DFT results

Task: estimate the DD-r²SCANH result for the neutral V(Ba) defect (3-fold site) in Ba₂OFAt (No. 12) (30-atom cell).
Answer: calculated widest band gap in the vicinity of the Fermi level 2.936 eV, calculated gap between the highest occupied and lowest unoccupied levels 2.110 eV, net spin magnetic moment per cell 2 Bohr magnetons and largest single-site spin moment (m_max) 0.857 Bohr magnetons

Q: What does HSE06 give for the Sb(Te) defect in ordered CdSe₀.₇₅Te₀.₂₅ (No. 7) (1 in 4)?
A: The calculated widest band gap in the vicinity of the Fermi level is 0.822 eV and the calculated gap between the highest occupied and lowest unoccupied levels is 0.000 eV.

Q: What does OFR2 give for V substituting for Ta in K4Ta3NbO12 (Im-3m) (1 in 6)?
A: The calculated widest band gap in the vicinity of the Fermi level is 2.171 eV and the calculated gap between the highest occupied and lowest unoccupied levels is 2.171 eV.

Q: What does HISS give for lithium iron phosphate (LiFePO₄) (No. 63) (remark: doubtful)?
A: The calculated widest band gap in the vicinity of the Fermi level is 4.941 eV.

Task: estimate the LDA result for a neutral Sc-on-Y antisite (site 1 of 2) in Y2ScAlN4 (I-4) (40-atom cell).
Answer: calculated widest band gap in the vicinity of the Fermi level 2.076 eV and calculated gap between the highest occupied and lowest unoccupied levels 2.076 eV

Q: What does r²SCAN+D3(BJ) give for the P(S) defect (site 1 of 2) in In₆TeS₂Se₃ (No. 156) (12.5% P)?
A: The calculated widest band gap in the vicinity of the Fermi level is 0.494 eV and the calculated gap between the highest occupied and lowest unoccupied levels is 0.000 eV.

Q: What does HSE06 give for antifluorite Mg2Ge (Fm-3m)?
A: The calculated widest band gap in the vicinity of the Fermi level is 0.528 eV and the calculated gap between the highest occupied and lowest unoccupied levels is 0.528 eV.
As measured, it has a band gap of 0.53 eV (300 K, indirect).

Q: What does PBEsol+D3 give for the neutral V(Mg) defect (site 1 of 3) in ordered Mg₀.₅Cd₀.₅S (No. 156) (48-atom cell)?
A: The calculated widest band gap in the vicinity of the Fermi level is 1.694 eV and the calculated gap between the highest occupied and lowest unoccupied levels is 0.040 eV.

Q: What does HSE06 give for the Cd(Au) defect in AuCuIn₂Te₄ (No. 82) (1 in 5)?
A: The calculated widest band gap in the vicinity of the Fermi level is 0.519 eV and the calculated gap between the highest occupied and lowest unoccupied levels is 0.000 eV.

Task: estimate the PBEsol+D3(BJ) result for La2OSe2 (Ibam).
Answer: calculated widest band gap in the vicinity of the Fermi level 0.607 eV and calculated gap between the highest occupied and lowest unoccupied levels 0.607 eV

Q: What does LDA give for the Te(Cl) defect in Cs₂TlRhCl₆ (No. 225) (1 in 24) (remark: doubtful)?
A: The calculated widest band gap in the vicinity of the Fermi level is 0.472 eV.

Task: estimate the HSE06 result for the Sb(Pb) defect (site 2 of 4) in Pb₄Cd₂SnTe₇ (No. 8) (1 in 12).
Answer: calculated widest band gap in the vicinity of the Fermi level 0.380 eV and calculated gap between the highest occupied and lowest unoccupied levels 0.000 eV